First-principles data

| formula | system | theory | remark | result |
|---|---|---|---|---|
| O_i defect in amorphous In-Ga-Zn oxide, cation ratio In:Ga:Zn = 4:1:1 | site relaxing to a peroxide at q = 0, d(O–In) = 2.21, 2.24 Å on the first O and 2.16, 2.19, 2.36 Å on the second | hybrid DFT (HSE06) | a learned potential made the glass; not checked against measurements, and a related check on crystals missed; a single hole may be bound too weakly; one site in one model; includes a lasting rearrangement of the glass | transition level below conduction band (0/-1) 0.25 eV; transition level below conduction band (-1/-2) 1.04 eV; transition level above valence band (0/-1) 1.96 eV; transition level above valence band (-1/-2) 1.16 eV |
| interstitial O2 in amorphous In-Ga-O (In:Ga = 1:1) | at the edge of a void, where it stays an S = 1 O2 molecule at net charge 0, neither O attached to a metal atom | HSE06 (relaxed in HSE06) | a learned potential made the glass; not checked against measurements, and a related check on crystals missed; one site in one model | transition level below conduction band (0/-1) 0.58 eV |
| substitutional nitrogen impurity (N_O) in an amorphous oxide of Ga and Zn in the atomic ratio 1:5 | first shell of the O site before the defect is introduced: Ga at 1.81 Å, Zn at 1.86 and 1.92 Å | DD-PBE0 | a learned potential made the glass; not checked against measurements, and a related check on crystals missed; one site in one model; includes a lasting rearrangement of the glass | transition level below conduction band (+1/-1) 0.95 eV; transition level above valence band (+1/-1) 2.65 eV |
| N_O in amorphous In-Ga-Zn-O (In:Ga:Zn = 1:3:2) | at an O site with original Ga–O bond lengths of 1.85, 1.87 and 1.89 Å | DFT (r2SCAN) | a learned potential made the glass; not checked against measurements, and a related check on crystals missed; the RPA puts such levels lower in energy; one site in one model | transition level below conduction band (+1/-1) 1.18 eV |
| H_i defect in amorphous In-Ga-Zn oxide, cation ratio In:Ga:Zn = 3:1:2 | site average | hybrid DFT (HSE06) | a learned potential made the glass; not checked against measurements; the RPA puts such levels lower in energy | transition level below conduction band (+1/-1, counting only the hydride at -1) -1.12 eV |
| interstitial H in amorphous Ga-Zn oxide (Ga:Zn = 5:1) | 174-atom sample no. 7 | DD-PBE0 | a learned potential made the glass; not checked against measurements | transition level below conduction band (+1/-1, between each charge's most stable site, counting only the hydride at -1) 0.19 eV; transition level below conduction band (+1/-1, between each charge's most stable site) 0.39 eV |
| interstitial O2 in an amorphous In–Ga–Zn oxide with atomic ratio In:Ga:Zn = 2:1:2 | void-adjacent site, q = 0 geometry: triplet O2, d(O–Zn) = 2.36 Å, no metal bond on the second O | DFT (r2SCAN) | a learned potential made the glass; not checked against measurements, and a related check on crystals missed; one site in one model; in a larger cell the conduction band may take its electrons | transition level below conduction band (0/-1) 0.14 eV; transition level below conduction band (-1/-2) -0.09 eV |
| N_O in amorphous In-Ga-Zn-O (In:Ga:Zn = 5:1:3) | O site with Zn–O = 2.06 Å and In–O = 2.09, 2.12, 2.46 Å before defect formation | HSE06 (relaxed in HSE06) | a learned potential made the glass; not checked against measurements, and a related check on crystals missed; the RPA puts such levels lower in energy; one site in one model | transition level below conduction band (+1/-1) 0.59 eV |
| hydrogen interstitial defect in a-In-Zn-O, In/Zn = 1/2 | N = 156 atoms, sample 1 | DFT (r2SCAN) | a learned potential made the glass; not checked against measurements; the RPA puts such levels lower in energy; the trap may ionise in a larger cell | transition level below conduction band (+1/-1, between each charge's most stable site) -1.10 eV |
| low-density amorphous InGaZnO4 (4.75 g/cm³) with one O atom replaced by N | first shell of the O site before the defect is introduced: Ga at 1.83 Å, In at 2.10 and 2.21 Å | DD-PBE0 | a learned potential made the glass; not checked against measurements, and a related check on crystals missed; one site in one model | transition level below conduction band (+1/-1) 1.80 eV; transition level above valence band (+1/-1) 2.32 eV |
| interstitial O2 in amorphous Ga-Zn-O (Ga:Zn = 2:1) | void-adjacent site, q = 0 geometry: triplet O2, d(O–Zn) = 2.34 Å, no metal bond on the second O | HISS | a learned potential made the glass; not checked against measurements, and a related check on crystals missed; one site in one model | transition level below conduction band (-1/-2) 0.93 eV |
| interstitial O2 in an amorphous In–Ga–Zn oxide with atomic ratio In:Ga:Zn = 1:4:1 | at the edge of a void, where it stays an S = 1 O2 molecule at net charge 0, neither O attached to a metal atom | DFT (r2SCAN) | a learned potential made the glass; not checked against measurements, and a related check on crystals missed; one site in one model | transition level below conduction band (0/-2) 0.46 eV; transition level below conduction band (0/-1) 0.44 eV; transition level below conduction band (-1/-2) 0.49 eV |
| interstitial O2 in an amorphous In–Ga–Zn oxide with atomic ratio In:Ga:Zn = 2:1:1 | site beside a cavity, triplet O2 when q = 0, metal-bonded through only one O, O–Zn bond length 2.49 Å | DD-PBE0 | a learned potential made the glass; not checked against measurements, and a related check on crystals missed; one site in one model | transition level below conduction band (0/-1) 0.78 eV |
| Cl_O in a-In2O3 | site: O, original coordination: 4 In (2.05, 2.11, 2.20, 2.23 Å) | hybrid DFT (HSE06) | a learned potential made the glass; not checked against measurements; one site in one model; the ion has left its site, so it's more like an interstitial near a neutral vacancy | transition level below conduction band (+1/-1) -0.99 eV |
| F on O's site in amorphous Ga2O3 | at an O site originally bonded to Ga at 1.90 Å, Ga at 1.90 Å, Ga at 1.98 Å | DD-PBE0 | a learned potential made the glass; not checked against measurements; one site in one model | transition level below conduction band (+1/-1) 0.54 eV |
| interstitial O2 in an amorphous In–Ga–Zn oxide with atomic ratio In:Ga:Zn = 10:1:1 | void-adjacent site, q = 0 geometry: triplet O2, d(O–Zn) = 2.49 Å, no metal bond on the second O | HISS | a learned potential made the glass; not checked against measurements, and a related check on crystals missed; one site in one model; includes a lasting rearrangement of the glass | transition level below conduction band (0/-2) 1.06 eV; transition level below conduction band (0/-1) 0.70 eV; transition level below conduction band (-1/-2) 1.42 eV |